First-principles data

When TiNbC2 (Imma) is calculated with DFT (r2SCAN), the ΔEf is -0.9 eV/atom. We ran SevenNet-0+D3(BJ) (machine-learned potential) on Sr2GaTaO6 (strontium gallium tantalate) (No. 12) and found that its ΔEf is -2.9 eV/atom. When InGa2P3 (C222) is calculated with PET-OMat-S+D3(BJ) (machine-learned potential), the ΔEf is -0.3 eV/atom. When the Gd-Cu-Ga compound Gd2CuGa3 (No. 194) is calculated with PBE+U, the ΔEf is -0.5 eV/atom. Experimentally, CdTe (F-43m) has a formation enthalpy of -24.3 kcal/mol (298 K). We ran r2SCAN+D3(BJ) on zincblende cadmium telluride and found that its ΔEf is -0.5 eV/atom. When W4Ag (I4/mmm) is calculated with PET-OMat-S (machine-learned potential), the ΔEf is 0.4 eV/atom. We ran DFT (r2SCAN) on GeGa2Se2Te2 (No. 119) and found that its ΔEf is -0.2 eV/atom. In the lab, InTe (I4/mcm) shows a formation enthalpy of -17.2 kcal/mol (298 K). We ran MS2 on InTe (P63/mmc) (remark: doubtful: it includes the strain energy of another functional's geometry) and found that its ΔEf is -0.3 eV/atom. We ran DFT-PBEsol on CoPtB (Fmmm) and found that its ΔEf is 0.0 eV/atom. When the Ni-Ag-Sn compound Ni3Ag3Sn2 (No. 25) is calculated with MACE-MPA-0 (machine-learned potential), the ΔEf is 0.0 eV/atom. When ordered SrTi0.5Zr0.5S3 (No. 123) is calculated with DFT-PBEsol, the ΔEf is -1.6 eV/atom. When the Lu-Pt-Sn compound LuPtSn2 (No. 123) is calculated with PET-OMat-S (machine-learned potential), the ΔEf is -0.6 eV/atom. When TaSiC2 (No. 156) (ordered, space group P3m1, 12% unlike pairs) is calculated with DFT-PBE, the ΔEf is -0.1 eV/atom. When SiGe (P-3m1) is calculated with PET-MAD-S 1.6 (machine-learned potential), the ΔEf is 0.0 eV/atom. When In2GaAlO6 (R3) is calculated with DFT (r2SCAN), the ΔEf is -2.2 eV/atom. We ran DFT-PBEsol on tantalum tungsten vanadium phosphide (Ta2WVP4) (No. 156) and found that its ΔEf is -0.9 eV/atom.